DFT results

According to hybrid DFT (HSE06), an Er substitutional on Pb in galena (PbS) (remark: a further charge may be stable; this method missed its lab check) has a q_max (stable charge states) of 1 e and a lower end of the stable charge-state range of 0.00 e. According to DD-RSH-CAM, Cu in an interstitial position in Bi3SbTe6 in No. 166 (an ordered alloy) (remark: a lower state may be missing; this method missed its lab check) has a q_max (stable charge states) of 1 e and a lower end of the stable charge-state range of 0.00 e.